Calculated properties

Within r²SCAN, rhodplumsite (Rh3Pb2S2) (+0.8% biaxial strain in the (0001) plane) is found to have a unit-cell edge length a of 5.795 Å, a unit cell dimension c of 13.85 Å, a volumetric mass density of 9.736 g cm⁻³, a mean nearest-neighbour distance of 2.475 Å, a minimum distance from Rh to its nearest neighbors of 2.316 Å and a distance from rhodium to the furthest atom in its first coordination sphere of 2.316 Å. When unstrained Rh3Pb2S2 (rhodplumsite, R-3m) is measured, a = 5.73 Å. When unstrained Rh3Pb2S2 (rhombohedral, R-3m) is measured, the density is 10.01 g/cm³ (directly measured). Mg4LaZn intermetallic (space group No. 51) was studied in GGA-PBEsol, where its unit-cell edge length a equals 8.357 Å, its unit-cell parameter b equals 4.408 Å, its unit cell dimension c equals 7.702 Å, its volumetric mass density equals 3.529 g cm⁻³ and its mean nearest-neighbour distance equals 2.838 Å. ruthenium cobalt lead oxide (RuCoPbO6) (space group No. 149) (-0.75% uniaxial strain along [0001]) was studied in r²SCAN, where its unit-cell edge length a equals 5.049 Å, its unit cell dimension c equals 4.862 Å, its volumetric mass density equals 7.165 g cm⁻³, its mean nearest-neighbour distance equals 1.926 Å, its minimum distance from Ru to its nearest neighbors equals 1.911 Å and its distance from ruthenium to the furthest atom in its first coordination sphere equals 1.911 Å. Within r²SCAN, magnesium scandium oxide (Mg2Sc2O5) (space group No. 194) is found to have a unit-cell edge length a of 3.358 Å, a unit cell dimension c of 22.56 Å, a volumetric mass density of 3.293 g cm⁻³ and a mean nearest-neighbour distance of 1.995 Å. GeSiC3 (space group Imm2) (at 7.5 GPa) was studied in r²SCAN, where its unit-cell edge length a equals 2.771 Å, its unit-cell parameter b equals 15.98 Å, its unit cell dimension c equals 4.353 Å, its volumetric mass density equals 4.712 g cm⁻³, its mean nearest-neighbour distance equals 1.720 Å and its minimum distance from Si to its nearest neighbors equals 1.825 Å. MgAg2TeSe4 (space group No. 74) (+1% biaxial strain in the (010) plane) was studied in r²SCAN, where its unit-cell edge length a equals 7.999 Å, its unit-cell parameter b equals 7.940 Å, its unit cell dimension c equals 11.38 Å, its volumetric mass density equals 6.280 g cm⁻³, its mean nearest-neighbour distance equals 2.788 Å and its minimum distance from Se to its nearest neighbors equals 2.757 Å. CuGeF6 (space group No. 163) was studied in r²SCAN, where its unit-cell edge length a equals 4.811 Å, its unit cell dimension c equals 8.997 Å, its volumetric mass density equals 4.607 g cm⁻³ and its mean nearest-neighbour distance equals 1.832 Å. Within HSE06+D3, CdBi2S4 (space group R-3m) (+1.5% uniaxial strain along [1-100]) is found to have a unit-cell edge length a of 4.017 Å, a unit cell dimension c of 37.37 Å, a volumetric mass density of 6.346 g cm⁻³, a mean nearest-neighbour distance of 2.704 Å, a minimum distance from S to its nearest neighbors of 2.692 Å and a distance from sulfur to the furthest atom in its first coordination sphere of 2.978 Å. Hf5Os4Co (space group P4/mmm) (-3% biaxial strain in the (001) plane) was studied in GGA-PBEsol, where its unit-cell edge length a equals 3.121 Å, its unit cell dimension c equals 16.44 Å, its volumetric mass density equals 17.75 g cm⁻³, its mean nearest-neighbour distance equals 2.746 Å, its minimum distance from Co to its nearest neighbors equals 2.717 Å and its distance from cobalt to the furthest atom in its first coordination sphere equals 2.717 Å. Within r²SCAN, ordered Y2Si2.5Ge0.5 (space group No. 12) is found to have a unit-cell edge length a of 7.248 Å, a unit-cell parameter b of 8.451 Å, a unit cell dimension c of 7.225 Å, a volumetric mass density of 4.655 g cm⁻³, a mean nearest-neighbour distance of 2.685 Å and a conventional unit-cell parameter β of 113.6 degrees. Within r²SCAN, Ca2OSe (space group No. 129) is found to have a unit-cell edge length a of 4.370 Å, a unit cell dimension c of 8.703 Å, a volumetric mass density of 3.499 g cm⁻³ and a mean nearest-neighbour distance of 2.438 Å. Within GGA-PBEsol, Sc2MnRh3 intermetallic (space group No. 65) is found to have a unit-cell edge length a of 4.359 Å, a unit-cell parameter b of 13.14 Å, a unit cell dimension c of 3.189 Å, a volumetric mass density of 8.248 g cm⁻³ and a mean nearest-neighbour distance of 2.668 Å.